{"compound": "Mn2NaO4", "space_group": "Imma, No. 74", "method": "DFT (r2SCAN)", "volume per atom [Å³/atom]": 11.0}